Sn2SbAuTe5 (space group P3m1) by rev-vdW-DF2 → density of states within about 0.2 eV of the Fermi level 0.611 states/eV per atom
PbZnS2 (space group P-4m2) by BLYP → mean electron effective mass 0.36 m_e
Sb$_{3}$N$_{5}$ (space group No. 44) by LDA (remark: doubtful) → density of states within about 0.2 eV of the Fermi level 0.019 states/eV per atom
Na$_{2}$Zn$_{2}$CS (space group No. 99) by PBEsol → volume 16 Å³/atom